First-principles data

Crystal	Symmetry	Case	Theory	Result
hexagonal Ba2SrAu6(10-10)	P6/mmm, #191	14.3 Å film	HSE06	density of states within about 0.2 eV of the Fermi level 0.218 states/eV per atom
tetragonal MnGe2	I4/mcm, #140	Ga on the Ge site, 1 in 16	LDA	density of states within about 0.4 eV of the Fermi level 0.758 states/eV per atom; spin polarisation near the Fermi level 12.76 %; net spin moment of the cell 9.764 μB; largest spin moment on one atom 1.349 μB